With PBEsol, we obtain for Ga substituting for Mg in MgO [Fm-3m] (1 in 16) a substitutional energy of 4.51 eV. With r2SCAN, we obtain for Hg_Li (next to 6 Cl) in ordered LiCl0.75Br0.25 [Pm-3m, #221] (1 in 16) a substitutional energy of 4.37 eV. Calculations on Se_Zn in chalcopyrite zinc tin arsenide (1 in 10) with HSE06 (remark: doubtful: it includes the strain energy of another functional's geometry) yield a substitutional energy of 2.74 eV. With HSE06, we obtain for Ni substituting for Cu in TiCu2Al [Fm-3m] (1 in 16) a substitutional energy of -0.86 eV. With mBEEF, we obtain for Nb substituting for Ru in Ru2Al3 [I4/mmm] (1 in 10) (remark: doubtful: it includes the strain energy of another functional's geometry) a substitutional energy of 2.11 eV. With PBEsol, we obtain for Cl_Se (site 3 of 3) in ordered LiTaSe1.5S0.5 [P3m1, #156] (1 in 12) a substitutional energy of 1.23 eV. With optB88-vdW, we obtain for Te_Se in bismuth oxyselenide [I4/mmm, #139] (1 in 5) (remark: doubtful: it includes the strain energy of another functional's geometry) a substitutional energy of 0.51 eV. With HSE06, we obtain for Hg_Pd in A15 PdTi3 (1 in 8) a substitutional energy of 0.88 eV. With r2SCAN+SOC, we obtain for Ga_Al in AlBa [R-3m, #166] (1 in 14) a substitutional energy of -0.48 eV. Calculations on Ba_La in AtLaNiO6 [P312, #149] (1 in 6) with r2SCAN yield a substitutional energy of 2.82 eV. Calculations on Pt_Pd (site 2 of 4) in Au2Pd9Zn [P4/mmm, #123] (1 in 36) with r2SCAN+D3(BJ)-ATM (remark: doubtful: it includes the strain energy of another functional's geometry) yield a substitutional energy of 0.11 eV. With MACE-MPA-0 (machine-learned potential), we obtain for S substituting for O (site 1 of 3) in Sr2SnO4 [P42/ncm] (1 in 16) a substitutional energy of 3.79 eV. Calculations on Pt substituting for Ir in Ti4IrAu [P4/mmm] (1 in 4) with vdW-DF-C09 (remark: doubtful: it includes the strain energy of another functional's geometry) yield a substitutional energy of 0.14 eV. Calculations on Zn_W in tetragonal tungsten trioxide [P4/ncc, #130] (1 in 8) with r2SCAN+rVV10 yield a substitutional energy of 11.49 eV. With r2SCAN, we obtain for Zn substituting for Cu in CsCu3O2 [P-3m1] (1 in 18) a substitutional energy of 0.94 eV. With r2SCAN+rVV10, we obtain for Hf_Cu in wurtzite-stannite CdCu2S4Si (1 in 8) (remark: doubtful: it includes the strain energy of another functional's geometry) a substitutional energy of 1.74 eV. With r2SCAN, we obtain for Fe substituting for Mn in ScHfMn4 [F-43m] (1 in 16) (remark: doubtful: it includes the strain energy of another functional's geometry) a substitutional energy of -1.56 eV. Calculations on Pb_Sn (site 1 of 2) in S3SeSnZr [P3m1, #156] (1 in 6) with LDA (remark: doubtful: it includes the strain energy of another functional's geometry) yield a substitutional energy of 1.28 eV. With HSE06, we obtain for Ta_Sc (next to 3 C) in C3OSc8 [R-3m, #166] (1 in 16) a substitutional energy of 0.15 eV. With r2SCAN, we obtain for Fe substituting for Co in CoSn2 [I4/mcm] (1 in 8) a substitutional energy of 0.69 eV. Calculations on Fe_Sn in NbS2Se2Sn [P-3m1, #164] (1 in 4) with r2SCAN+rVV10 (remark: doubtful: the run may have ended in a false, metastable or unconverged electronic or spin state) yield a substitutional energy of 0.66 eV. With r2SCAN, we obtain for Si_Al in A15 AlMo3 [Pm-3n, #223] (1 in 8) a substitutional energy of -0.31 eV. With PET-OMAD-S (machine-learned potential), we obtain for W_Ta in C2HfTa [R-3m, #166] (1 in 7) a substitutional energy of 1.64 eV. Calculations on Zn_Pt in Ni9Pd2Pt [P4/mmm, #123] (1 in 4) with PET-OMat-S (machine-learned potential) yield a substitutional energy of -0.20 eV. Calculations on F_O (next to 3 Al and 1 Mg) in ordered MgGa0.5Al1.5O4 [R3m, #160] (1 in 32) with HSE06 yield a substitutional energy of 2.11 eV. With PBEsol, we obtain for S_Se in zinc-blende mercury selenide [F-43m, #216] (1 in 27) a substitutional energy of 0.05 eV. With r2SCAN, we obtain for Al_Co (next to 6 Co, 3 Cu and 3 Ni) in Co4CuNi [R3, #146] (1 in 16) a substitutional energy of -0.93 eV. Calculations on Sn_In in InO4Pd2 [C2/c, #15] (1 in 4) with AM05 (remark: doubtful: it includes the strain energy of another functional's geometry) yield a substitutional energy of -0.93 eV. Calculations on Ta_V in Au3V [Pmmn, #59] (1 in 8) with PET-OMat-S (machine-learned potential) yield a substitutional energy of -0.16 eV. With r2SCAN+SOC, we obtain for Pt_Ag (13-fold site) in Ag4BaMg2Zn [R-3m, #166] (1 in 16) (remark: doubtful: it includes the strain energy of another functional's geometry) a substitutional energy of -1.13 eV. Calculations on In substituting for Si in MgCu2SiSe4 [Pmn21] (1 in 4) with rev-vdW-DF2 (remark: doubtful: it includes the strain energy of another functional's geometry) yield a substitutional energy of 0.20 eV. Calculations on In substituting for Pd (4-fold site) in La2Pd3IrSn4 [C222] (1 in 9) with SevenNet-0 (machine-learned potential) yield a substitutional energy of 1.35 eV.